DFT results

formula  space group  case  theory  remark  result
ordered Hf₀.₅Zr₀.₅O₂  Pc, no. 7  silicon-carbon pair (Si_Hf–C_O), ordered phase of the alloy, minimum-energy defect configuration at each q  DD-r²SCAN  not checked against measurements  relaxation volume in charge state +1 with the Fermi level at the valence band maximum 3.9 Å3; relaxation volume ΔV_rel of the +1 charge state, Fermi energy at the conduction band edge 6.1 Å3
4-layer stack of InSe in AbbA BaaB AbbA BaaB stacking  -  stacking listed bottom to top, anions in uppercase  HSE06 on r²SCAN+rVV10 geometries  not checked against measurements  wavefunction weight on layer 1 from the bottom at the conduction band edge Ec 19 %; wavefunction weight on layer 2 from the bottom at the conduction band edge Ec 31 %; wavefunction weight on layer 3 from the bottom at the conduction band edge Ec 31 %; wavefunction weight on layer 4 from the bottom at the conduction band edge Ec 19 %
Ta_Pt in the outermost atomic layer of Pt(111)  -  -  r²SCAN+rVV10 on rescaled rev-vdW-DF2 geometries  the same calculation in rev-vdW-DF2 missed its lab check on pure metals  substitution energy of Ta for Pt relative to bulk Ta and bulk Pt -2.78 eV; segregation energy ΔE_seg referenced to a like site 4.6 Å beneath the surface (negative values favour this site) 1.07 eV
NHNH on Ir(211)  -  -  detailed balance with unit sticking on rev-vdW-DF2  this method missed its lab check on binding energies  desorption rate constant at 200 °C, log10(k/s⁻¹) -14.3; desorption rate constant at 300 °C, log10(k/s⁻¹) -8.8; desorption rate constant at 400 °C, log10(k/s⁻¹) -5.0
HfO₂ in the centrosymmetric orthorhombic Pbcn structure with scandium substituting for 12.5% of the cations and fluorine for 6.25% of the anions  -  cell and ions relaxed to zero stress, single Hf₂₈Sc₄O₆₀F₄ SQS cell  HSE06 on r²SCAN+rVV10 geometries  not checked against measurements  energy relative to the polar orthorhombic Pca2_1 phase 0.8 meV per formula unit
amorphous In-Ga oxide (In:Ga = 2:1)  -  In atom (neighbours O at 2.07, 2.08, 2.19, 2.20 and 2.24 Å; nearest metal Ga at 3.28 Å; 2.59 Å from the defect) at an O vacancy (charge +2; the missing O was bonded to 2 In and 1 Ga; nearest metals Ga at 1.8 Å, In at 2.5 Å, In at 2.6 Å, In at 2.9 Å and In at 3.4 Å)  HSE06 ΔSCF on r²SCAN geometries  not checked against measurements; a learned potential made the glass; includes a lasting rearrangement of the glass; without the cell's charged background, about 0.2 eV higher per unit of positive charge  In 3d core-level shift (CLS) from the mean In binding energy in the pristine film 0.51 eV
SiHCH₃* → CH₃* + SiH* on Si-terminated tetragonal WSi₂(112)  -  -  r²SCAN+rVV10//rev-vdW-DF2  the same calculation in rev-vdW-DF2 missed its lab check; the surface itself rearranges  transition-state energy relative to the adsorbed reactant 1.02 eV
Rh(MeCp) adsorbed on Rh(111)  -  -  rev-vdW-DF2  -  shortest rhodium-rhodium bond from adsorbate to surface 2.52 Å; largest Rh-C bond length inside the adsorbate 2.22 Å; longest carbon-carbon bond length in the adsorbate 1.49 Å
the reaction RuO3(OH)* → RuO4* + H* on Ru(10-15)  -  -  r²SCAN+rVV10//rev-vdW-DF2  the same calculation in rev-vdW-DF2 missed its lab check  transition-state energy relative to the adsorbed reactant 1.08 eV
silicon dangling bond with two O back-bonds and one Si back-bond near the SiO₂/Si(001) interface (model no. 2)  -  0.9 Å into the amorphous SiO2 from interface 1, total charge -1, reaction: Si-H + H in a bond of the channel → bare Si + H2  HISS  one path at one site in one model; the bonds that change differ from those named; an end point may not be fully relaxed; more than one step, with one saddle converged; the same calculation in HSE06 missed its lab check  activation barrier in the forward direction 1.40 eV
intermediate in the aqueous cleavage of the Si-O bond of Si(CH=CH2)(OH)2-OSiH3 (a cluster model of a low-k film or a silane's monolayer) by F⁻  -  3 further explicit waters, etchant at 1 mol/L, associative path; at this point: adduct  ωB97M-V/SMD//B3LYP-D4  -  Wiberg bond index (WBI) for the Si-O bond to the departing group 0.50; IAO partial charge of the central Si 1.80 e; IAO-derived partial atomic charge on the O being displaced -1.02 e; Si–F Wiberg index for the newly created bond 0.46
gaseous W(OH)  -  name: hydroxotungsten  ωB97X-D3(BJ)  a ground state's spin is unsure  harmonic vibrational wavenumber (mode 1 of 3, in increasing order) 706 cm⁻¹; harmonic vibrational wavenumber (mode 2 of 3, in increasing order) 764 cm⁻¹; harmonic vibrational wavenumber (mode 3 of 3, in increasing order) 3775 cm⁻¹
reaction SiH4* + Cl* → SiH3* + HCl* on Mo/Si-terminated tetragonal MoSi2(110)  -  -  optB88-vdW//rev-vdW-DF2  not checked against measurements  energy of reaction with all species adsorbed separately 1.21 eV
CH₃CH₂CH₂ on Mo(110)  -  -  optB88-vdW//rev-vdW-DF2  the same calculation in rev-vdW-DF2 missed its lab check  formation energy referenced to gas-phase CH₄ and H₂ 0.97 eV
amorphous InGaZnO₄ generated with a cooling rate of 270 K/ps  -  Zn atom (bonded to 4 O; 3.81 Å from the defect) at an O vacancy (charge +2; the missing O was bonded to 2 In and 1 Zn; nearest metals Zn at 2.0 Å, In at 2.5 Å, In at 2.6 Å, Zn at 2.8 Å and Zn at 3.0 Å)  LAK on r²SCAN geometries  such values missed their lab check; a learned potential made the glass; includes a lasting rearrangement of the glass  ⁶⁷Zn quadrupole coupling C_Q (eQV_zz/h) 29.9 MHz
Al2O3 on Al0.25Ga0.75N(0001)  -  O atom (bonded to 3 Al at 1.77 to 1.81 Å; 5.4 Å into the amorphous Al2O3 from the interface at the Ga face (0001) of Al0.25Ga0.75N) in a stack  HSE  one small model of the interface; the glass has partly ordered  ground-state IAO charge of O -0.89 e